Formula, Space group, Case, Method, Remark, Result
Nb2W3MoC6, #25, -, GGA-PBEsol, -, energy of formation -0.22 eV per atom
(001) lanthanum vanadate surface, #88, 8.9 Å thin film, HISS, -, ionization potential 8.48 eV
MgHgZn2Te3Se, #1, -, HSE, -, shear modulus (Hill average) 19.28 GPa; Young's modulus (Hill average) 50.66 GPa; energy of mixing from MgHgZn2Te4 and MgHgZn2Se4 in the I-4 structure 8.708 meV/atom; Poisson's ratio (Hill average) 0.314; longitudinal speed of sound in a polycrystal 3.542 km/s; transverse speed of sound in a polycrystal 1.846 km/s
enargite (Cu3AsS4), -, "substitutional lead impurity at the copper site (Pb_Cu) (site 1 of 2), 1 out of 12", optB88-vdW, doubtful: it includes the strain energy of another functional's geometry, substitution energy 0.25 eV
Cr5Al, #123, -, MACE-MPA-0 (machine-learned potential), -, lowest optical phonon at the zone centre (negative if imaginary) 110.0 cm⁻¹
(100) RuPdGeSi surface, #31, 9.4 Å thin film, HSE12, -, computed band gap 0.00 eV
HfSnTe4, Cmc21, "neutral Xe interstitial, 36-atom cell", r²SCAN+D3(BJ), -, largest shift of a host atom 2.432 Å
Ba2SeTe, Pmmn, "(010) surface, 13.5 Å film", HSE, -, computed smallest direct gap 2.412 eV
Ni8N, #225, -, MACE-MPA-0 (machine-learned potential), -, shear modulus (Hill average) 84.39 GPa; Young's modulus (Hill average) 224.7 GPa; elastic constant C11 301.9 GPa; elastic constant C12 181.8 GPa; elastic constant C44 106.0 GPa; Poisson's ratio (Hill average) 0.331
V2WCr3, #65, -, GGA-PBEsol, -, volume 12.5 Å³ per atom
Y4Ag2ZnAl, R-3m, "(10-10) surface, 7.3 Å film", HSE, -, computed band gap 0.00 eV
(100) Cs2PdTe2 surface, #71, 4.1 Å thin film, HISS, -, ionization potential 4.11 eV
(110) MgLaCuZn surface, #216, 4.9 Å thin film, r²SCAN, -, density of states within about 0.2 eV of the Fermi level 0.608 states/eV per atom
Mg4Pt3, #166, -, HSE, doubtful: it includes the strain energy of another functional's geometry, energy of formation -0.85 eV per atom
MgAgPdAl2, P-1, -, SOGGA, -, volume 16.3 Å³ per atom
Ti4Fe2As3, -, "thin (010)-oriented layer, ~11 Å slab cut parallel to {10-10} of the hexagonal parent structure, with Hf occupying the outermost Ti sites", GGA-PBEsol, -, work function 3.89 eV
MgSc2Au4In, -, "thin (11-20)-oriented layer, ≈12-Å-thick layer, film plane {110} in the underlying cubic frame, outermost In exchanged for Sn", optPBE-vdW, -, density of states within about 0.2 eV of the Fermi level 0.559 states/eV per atom
bismuth telluride, -, "neutral missing bismuth atom (V_Bi) (5-fold site) in a sheet, supercell of 30 atoms, under bismuth-rich conditions", PET-OMat-S (machine-learned potential), -, defect formation energy 1.48 eV
TiMo5Al2, P-4m2, -, MACE-MPA-0 (machine-learned potential), -, bulk modulus 231 GPa
TiNi2Sn, Fm-3m, "Sb substituting for Sn, 1 in 8", GGA-PBEsol, -, density of states within about 0.4 eV of the Fermi level 0.636 states/eV per atom
PrSF, #129, -, LDA+U, -, largest spin moment on one atom 1.930 μB
Si5C7, #25, "neutral missing silicon atom (V_Si) (site 2 of 5), 48-atom supercell", r²SCAN, -, largest shift of a host atom 0.324 Å
(100) CdC4N2H4Cl2 surface, #12, 11.5 Å thin film, MS-B86bl, -, electron affinity 3.70 eV
CrPd2Au, #123, "substitutional tungsten impurity at the chromium site (W_Cr), 1 out of 8", r²SCAN, -, density of states within about 0.4 eV of the Fermi level 0.695 states/eV per atom; spin polarisation near the Fermi level 69.22 %; net spin moment of the cell 26.77 μB; largest spin moment on one atom 3.749 μB